DFT results

Within DFT-r2SCAN, the (10-12) surface of HfZrO2 (space group P-6) is found to have a surface energy per unit area of 1.66 J m-2.
Within DFT-r2SCAN, Ni$_2$C (space group No. 166) (remark: the magnetic order is undecided) is found to have a maximum local moment m$_{max}$ of 0.86 Bohr magnetons, a saturation magnetic polarisation J$_s$ of 0.57 T, an unsigned degree of spin polarisation at E$_F$ of 74 % and a lowest energy among non-FM spin configurations, referenced to FM of 0.0 meV per magnetic atom.
Within DFT-r2SCAN, MoNi$_4$P (space group No. 51) is found to have a ρ of 8.85 g cm⁻³, a formation energy with respect to competing phases of 56 meV atom⁻¹, an energy of cohesion of 4.86 eV atom⁻¹ and a DOS at E$_F$ of 0.93 per eV per atom.
Rh$_2$O$_3$ (space group No. 167) (treated as non-magnetic) was studied in DFT-r2SCAN, where its mean atomic volume equals 10.6 Å³ per atom.
Within r²SCAN+rVV10, ZrRuF$_8$ (space group No. 10) is found to have a ρ of 4.36 g cm⁻³, a formation energy with respect to competing phases of 36 meV atom⁻¹ and an energy of cohesion of 4.96 eV atom⁻¹.
Within DFT-r2SCAN, CoGa$_2$Al (space group No. 63) is found to have a bulk modulus B of 118 GPa.
Within diffusion Monte Carlo on cohesion (with LDA's fixed nodes), MgZr(SO4)3 (space group R3c) is found to have a DMC cohesive energy of 4.96 eV atom⁻¹.
Co2Ga3 (space group P-4c2) was studied in DFT-r2SCAN, where its formation energy per atom equals -0.01 eV atom⁻¹.
Ca$_5$MgMn$_2$As$_2$F$_{10}$ (space group No. 166) was studied in r²SCAN+U, where its magnetization M equals 0.00 μB/atom.
Within DFT-r2SCAN, NiCoSe$_4$ (space group No. 10) is found to have a modulus of elasticity in shear of 20 GPa and a modulus of elasticity of 53 GPa.
Within DFT-r2SCAN, the (130) CrB-type NiB surface (treated as non-magnetic) is found to have an E$_{vac}$ − E$_F$ of 5.32 eV.
Na$_3$LaOs$_2$Si$_2$O$_{12}$ (space group No. 201) was studied in DFT-r2SCAN, where its noncollinear (NCL) energy gain ΔE vs. the lowest collinear (CL) state equals 3.1 meV per magnetic atom, its energy gain of noncollinear order at fixed geometry equals 0.0 meV per magnetic atom, its energy gain of the lowest magnetic state found (collinear or noncollinear) over the trial's own order equals 3.1 meV per magnetic atom, its angle between the closest noncollinear magnetic moments equals 122 °, its m$_{net}$ per magnetic atom (spins free to rotate) equals 0.00 Bohr magnetons and its μ₀M (noncollinearity allowed) equals 0.00 T.
BeCrO$_3$ (space group No. 31) (compare: mixture) was studied in LDA against the same mixture relaxed again, where its formation energy with respect to competing phases (LDA) equals 32 meV atom⁻¹.
CaPb(BO3)2 (space group R-3) was studied in DFT-r2SCAN, where its magnetization M equals 0.00 μB/atom.
Al$_2$(N$_3$)$_3$N (space group No. 166) was studied in GW (G₀W₀@HSE06), where its computed VBM–CBM gap equals 5.23 eV.
Within DFT-r2SCAN, Sr$_4$Y$_4$Mn$_2$Fe$_2$GaZr$_3$O$_{24}$ (space group No. 9) is found to have a maximum local moment m$_{max}$ of 3.88 Bohr magnetons, a saturation magnetic polarisation J$_s$ of 0.00 T and a lowest energy among non-FM spin configurations, referenced to FM of -32.7 meV per magnetic atom.